Calculated properties

manganese telluride [Cmc21] by PBEsol -> net moment 0.00 μB per atom
SiO2 [P21], at 16 GPa by PBEsol -> density 3.106 g/cm³, mean distance to the nearest neighbour 1.596 Å, shortest distance from Si to its first shell of neighbours 1.587 Å, longest distance from Si to its first shell of neighbours 1.613 Å, change in volume -30.12 % [lab value: SiO2 (hexagonal quartz-like) at ambient pressure: density = 2.65 g/cm³]
CaSnS3 [Pnma] by r²SCAN (remark: doubtful) -> static permittivity 28.8
6H-silicon carbide [P63mc], under 2.5 GPa pressure by r²SCAN -> calculated smallest direct gap 3.558 eV [lab value: SiC (3C, F-43m) at ambient pressure: smallest direct gap = 6.0 eV (298 K)]